{"compound": "4H-SiC", "system": "substitutional Ca impurity at the C site (Ca_{C}), Ca_C(h) in 4H, charge state +3, 1 unpaired e⁻, off-center relaxation, phonon scattering by free carriers omitted, N = 1×10^20 cm^-3, orientationally averaged", "method": "PBEsol (partly with r2SCAN force constants) + T-matrix and Boltzmann transport", "remark": "the same calculation in r2SCAN missed its lab check on dopants that give free carriers; the defect's scattering is probably a little low; leaves out scattering by the defect's spin or reorientation; may not be converged in the phonon mesh; rough, as its electronic state depends on the k-points", "κL (300 K, boundary MFP 20 nm) [W/(m K)]": 20.6, "κL (300 K, boundary MFP 100 nm) [W/(m K)]": 38.3, "κL (300 K, boundary MFP 1000 nm) [W/(m K)]": 60.3}
{"compound": "ZnInGaO4", "space_group": "R3m", "system": "Nb on In's site, ordered model, charge +2, no free-carrier scattering, 1e20 defects/cm³", "method": "PBEsol (partly with r2SCAN force constants) + T-matrix and Boltzmann transport", "remark": "the same calculation in r2SCAN missed its lab check on dopants that give free carriers; the defect's scattering is probably a little low; the change in the bonds probably reaches beyond the atoms calculated; the real, disordered material conducts heat much less well", "lattice thermal conductivity along the c axis at room temperature [W/(m K)]": 14.1}
{"compound": "cassiterite (SnO2)", "system": "substitutional Mn impurity at the Sn site (Mn_{Sn}), defect conc. 1E20/cm³, zero charge, 3 unpaired e⁻, directional avg.", "method": "r2SCAN + T-matrix and Boltzmann transport", "remark": "this method missed its lab check; leaves out scattering by the defect's spin or reorientation", "κL (300 K, boundary MFP 20 nm) [W/(m K)]": 10.9, "κL (300 K, boundary MFP 100 nm) [W/(m K)]": 20.4, "κL (300 K, boundary MFP 1000 nm) [W/(m K)]": 32.3}
{"compound": "m-HfO2", "system": "substitutional As impurity at the O site (As_{O}), mean over crystal directions, net defect charge +5, arsenic displaced on relaxation to a quasi-interstitial position by the empty threefold oxygen site, scattering by free electrons and holes omitted", "method": "PBEsol (partly with r2SCAN force constants) + T-matrix and Boltzmann transport", "remark": "the same calculation in r2SCAN missed its lab check on dopants that give free carriers; the defect's scattering is probably a little low; the host's anharmonic force constants fit less well than usual", "lattice thermal conductivity at room temperature for a defect concentration of 1 × 10¹⁷ cm⁻³ [W/(m K)]": 13.1, "lattice component of the thermal conductivity at room temperature with 1 × 10¹⁸ defects per cm³ [W/(m K)]": 13.0, "lattice thermal conductivity at room temperature for a defect concentration of 1 × 10¹⁹ cm⁻³ [W/(m K)]": 12.1, "lattice thermal conductivity at room temperature for a defect concentration of 1 × 10²⁰ cm⁻³ [W/(m K)]": 8.35, "phonon heat conductivity for 1 × 10²¹ defects per cubic centimeter at room temperature [W/(m K)]": 3.77}
{"compound": "AlN", "system": "Co interstitial defect (Co_{i}), defect conc. 1E20/cm3, q = +1, 2 unpaired e⁻, excl. free-carrier scattering", "method": "HSE06 (partly with r2SCAN force constants) + T-matrix and Boltzmann transport", "remark": "the same calculation in r2SCAN missed its lab check on dopants that give free carriers; the defect's scattering is probably a little low; leaves out scattering by the defect's spin or reorientation", "κL (⊥ c, 300 K) [W/(m K)]": 160, "lattice thermal conductivity along the c axis at room temperature [W/(m K)]": 149}
{"compound": "beta-Si3N4", "system": "substitutional B impurity at the Si site (B_{Si}), neutral spin-1/2 defects at 1×10²⁰ cm⁻³, direction-averaged", "method": "PBEsol (partly with r2SCAN force constants) + T-matrix and Boltzmann transport", "remark": "the same calculation in r2SCAN missed its lab check; leaves out scattering by the defect's spin or reorientation; this method makes the pure crystal's conductivity far too high; sensitive to a small gap between the defect's levels", "κL (300 K, boundary MFP 20 nm) [W/(m K)]": 19.5, "κL (300 K, boundary MFP 100 nm) [W/(m K)]": 43.7, "κL (300 K, boundary MFP 1000 nm) [W/(m K)]": 84.7}
{"compound": "ZnO", "system": "substitutional Cr impurity at the Zn site (Cr_{Zn}), defect conc. 1E20/cm3, q = +1, 3 unpaired e⁻, excl. free-carrier scattering", "method": "PBEsol (partly with r2SCAN force constants) + T-matrix and Boltzmann transport", "remark": "the same calculation in r2SCAN missed its lab check on dopants that give free carriers; the defect's scattering is probably a little low; leaves out scattering by the defect's spin or reorientation; the force constants are rough; sensitive to a small gap between the defect's levels", "κL (⊥ c, 300 K) [W/(m K)]": 27.3, "lattice thermal conductivity along the c axis at room temperature [W/(m K)]": 31.7}
{"compound": "wurtzite BeO", "space_group": "P63mc", "system": "substitutional C impurity at the Be site (C_{Be}), q = -2, C relaxed into a vacancy–C_i-like complex, phonon–electron scattering omitted, n_def = 1 × 10^20 cm^-3, directional avg.", "method": "HSE06 (partly with r2SCAN force constants) + T-matrix and Boltzmann transport", "remark": "the same calculation in r2SCAN missed its lab check on dopants that give free carriers; the defect's scattering is probably a little low", "phonon thermal conductivity at room temperature with defect-induced force-constant changes but no mass difference [W/(m K)]": 129}
{"compound": "bixbyite In2O3", "space_group": "Ia-3", "system": "substitutional P impurity at the O site (P_{O}), charge state +3, off-site P (interstitial–vacancy-like), free-carrier scattering neglected, defect concentration 1×10²⁰ cm⁻³", "method": "HSE06 (partly with r2SCAN force constants) + T-matrix and Boltzmann transport", "remark": "the same calculation in r2SCAN missed its lab check on dopants that give free carriers; the defect's scattering is probably a little low", "phonon thermal conductivity at room temperature with defect-induced force-constant changes but no mass difference [W/(m K)]": 7.74}
{"compound": "MgO", "system": "substitutional Pb impurity at the Mg site (Pb_{Mg}), defects of charge +2 at 1 × 10²⁰ cm⁻³, no scattering by free electrons or holes", "method": "HSE06 (partly with r2SCAN force constants) + T-matrix and Boltzmann transport", "remark": "the same calculation in r2SCAN missed its lab check on dopants that give free carriers", "lattice thermal conductivity κL at room temperature in the mass-only approximation for defect scattering [W/(m K)]": 41.8}
{"compound": "sapphire (Al2O3)", "system": "F interstitial defect (F_{i}), defect charge +1, conc. 1E20 cm-3, w/o free-carrier scattering, directional avg.", "method": "PBEsol (partly with r2SCAN force constants) + T-matrix and Boltzmann transport", "remark": "the same calculation in r2SCAN missed its lab check on dopants that give free carriers; the defect's scattering is probably a little low; may not be converged in the phonon mesh", "κL (300 K, boundary MFP 20 nm) [W/(m K)]": 10.6, "κL (300 K, boundary MFP 100 nm) [W/(m K)]": 16.3, "κL (300 K, boundary MFP 1000 nm) [W/(m K)]": 23.3}
{"compound": "monoclinic Ga2O3", "system": "substitutional Mn impurity at the Ga site (Mn_{Ga}), octahedrally coordinated Ga site, q = 0, 4 unpaired electrons, averaged over crystal directions", "method": "HSE06 (partly with r2SCAN force constants) + T-matrix and Boltzmann transport", "remark": "the same calculation in r2SCAN missed its lab check; leaves out scattering by the defect's spin or reorientation", "lattice thermal conductivity at room temperature for a defect concentration of 1 × 10¹⁷ cm⁻³ [W/(m K)]": 16.2, "lattice component of the thermal conductivity at room temperature with 1 × 10¹⁸ defects per cm³ [W/(m K)]": 16.2, "lattice thermal conductivity at room temperature for a defect concentration of 1 × 10¹⁹ cm⁻³ [W/(m K)]": 16.2, "lattice thermal conductivity at room temperature for a defect concentration of 1 × 10²⁰ cm⁻³ [W/(m K)]": 15.5, "phonon heat conductivity for 1 × 10²¹ defects per cubic centimeter at room temperature [W/(m K)]": 11.8}